Simulation summary

| Compound | Space group | Theory | SOC-induced valence-band spin splitting [meV] | Spin-splitting energy ΔE (CB) [meV] |
|---|---|---|---|---|
| C14H10FNO2 | P2_1, no. 4 | r2SCAN with spin–orbit coupling | 0.00 | 0.00 |
| BaCs4P6O18 | P31c, no. 159 | r2SCAN with spin–orbit coupling | 0.00 | 0.00 |